Simulation summary

| compound | symmetry | system | functional | remark | result | experiment |
|---|---|---|---|---|---|---|
| Ba2Ho(BO3)2Cl | P21/m, no. 11 | - | r2SCAN+rVV10 | - | energy separation to the next conduction band at the CBM 0.03 eV; minimum splitting between the top two valence bands near the VBM 0.03 eV; hole effective mass in the lightest direction 2.05 m_0; hole effective mass in the heaviest direction 13.33 m_0; splitting between the spin-up and spin-down valence band maxima 0.00 eV; VB1–VB2 splitting at the VBM 0.22 eV | - |
| Cr2TcSe4 | C2/m, no. 12 | - | r2SCAN+rVV10 | - | E_form -0.6 eV per atom | - |
| ZrBe2(0001) slab | P6/mmm, no. 191 | - | r2SCAN+rVV10 | - | surface energy γ 2.4 J/m^2 | - |
| HfMoN2 | R-3m, no. 166 | - | HSE06 | - | D_calc 11.68 g cm⁻³; energy relative to the most stable decomposition products 220 meV/atom | - |
| cadmium carbodiimide | R-3m, no. 166 | - | PBEsol | - | shear modulus of elasticity 24 GPa; Young's modulus (Y) 67 GPa | - |
| CuCd2GaSe4 | I-42m, no. 121 | - | r2SCAN | - | electronic part of the relative permittivity at the r²SCAN level 8.16 | - |
| CaLa8Sc7O24 | P-1, no. 2 | - | HSE06 | the magnetic order is undecided | magnetic moment per atom 0.0 Bohr magnetons per atom | - |
| Ba5Au2O8 | I4/mmm, no. 139 | - | the study of doping limits (r2SCAN, against HSE06's band edges) | - | CBM energy minus n-type Fermi-level pinning energy 1.357 eV; E_pin(p-type) − E_VBM 0.14 eV | - |
| Ag2Zn2Al | C2/c | (20-1) surface | r2SCAN | on (20−1), nearest to Al | Ea(CO2(g) dissociative adsorption, r2SCAN) 0.469 eV | - |
| Y2MgGa2 | P4/mbm, no. 127 | - | r2SCAN | - | E_surf for the lowest-energy termination of the most easily formed face 1.13 J/m^2 | - |
| zinc-blende ZnSe | - | - | r2SCAN | - | calculated direct band gap 1.85 eV | band gap = 2.67 eV (300 K, direct) |
| CaLa2S4 | I-42d | - | an optimally tuned hybrid (PBE-based) | - | tuned short-range Fock exchange fraction α 29.0 %; quadratic spread of the Wannier function used to tune the functional 2.68 Å² | - |
| Cu4In3AlSe8 | P1 | - | HSE06 with spin-orbit coupling where it matters, averaged at 300 K, over all directions | - | HSE06 mean hole effective mass mh* 0.78 m_0 | - |
| Ba2Mg16Ga | C2/m, no. 12 | - | r2SCAN | - | D_calc 2.48 g cm⁻³; energy relative to the most stable decomposition products 9 meV/atom; atomisation energy per atom 1.90 eV per atom; density of states at the Fermi level 0.45 per eV per atom | - |
| CaNiSi2O6 clinopyroxene | - | - | HSE06 (on a learned potential's structures, which DFT didn't relax again where its forces were small, with any size correction from that potential's own relaxations, and in HSE06's lattice) | - | HSE06-calculated migration energy Em of Cu_i along the easiest route 0.296 eV | - |
| AgZnInTe3 | I-42d, no. 122 | - | r2SCAN+rVV10 | - | D_calc 5.88 g cm⁻³; energy relative to the most stable decomposition products 10 meV/atom; atomisation energy per atom 2.89 eV per atom | - |
| Mg16HfGe8Si7N32 | Cm | - | r2SCANh | - | E_form -1.0 eV per atom | - |
| Na3GdI2Br4 | C2, no. 5 | - | r2SCAN | the magnetic order is undecided | magnetic moment per atom 0.7 Bohr magnetons per atom | - |
| cubic cadmium thioindate | - | - | HSE06 | - | calculated direct band gap 2.34 eV | smallest direct gap = 2.62 eV (300 K, absorption) |
| bismuth triselenide | C2/m, no. 12 | Ag interstitial defect | a hydrogen-like model (on r2SCAN+rVV10's band mass) | a hydrogen-like estimate | donor depth below Ec 0.00 eV | - |
| protactinium(V) oxybromide | C2/m, no. 12 | - | HSE06 | - | calculated direct band gap 3.13 eV | - |
| Hf2VAl3 | R-3m, no. 166 | - | r2SCAN | - | magnetic moment per atom 0.0 Bohr magnetons per atom | - |
| MoIr2 | Cmcm, no. 63 | - | r2SCAN | - | incompressibility 350 GPa | - |
| CsGaS2-mC16(010) slab | C2/c, no. 15 | - | HSE06, as a correction to r2SCAN+rVV10 | - | ionization potential from the HSE06 hybrid functional 5.47 eV; HSE06 electron affinity of the most stable surface 0.96 eV | - |
| Mg8ZnN6 | P63/mcm, no. 193 | Li-on-Zn substitution | the study of a defect in HSE06 (with r2SCAN's lattice and size correction) | - | defect acceptor charge transition level (CTL) relative to EV from the HSE06 hybrid functional 0.57 eV; HSE06 depth of the defect's deepest level from the nearer band edge 0.57 eV | - |
| Ti3AuN(110) slab | Pm-3m, no. 221 | - | r2SCAN | - | work function 3.3 eV | - |
| ScTi3N4 | Cmmm, no. 65 | - | r2SCAN | 100% if the elements aren't told apart | percentage area of the main crystallographic form in the equilibrium habit 67 % | - |
| TiTaMo | C2/m | (11-2) surface | r2SCAN+rVV10 | - | surface energy γ 2.8 J/m^2 | - |
| CuCd2GaSe2S2 | Cm, no. 8 | - | HSE06 | - | calculated energy band gap 0.8 eV | - |
| CdBeSe2 | P-4m2, no. 115 | - | r2SCAN+rVV10 | - | D_calc 5.22 g cm⁻³; energy relative to the most stable decomposition products 72 meV/atom; atomisation energy per atom 3.41 eV per atom | - |
| Ca2CoIrO6 | P21/c, no. 14 | - | r2SCAN | - | Wulff shape elongation 1.07; flatness of the crystal's equilibrium form 1.03; percentage area of the main crystallographic form in the equilibrium habit 17 %; ⟨γ⟩_Wulff 1.263 J/m^2; 5 nm particle formation energy -1.854 eV per atom; sphericity of the equilibrium crystal shape 0.95 | - |
| TaTe3 | Cmcm | - | vdW-DF-cx | - | magnetic moment per atom 0.0 Bohr magnetons per atom | - |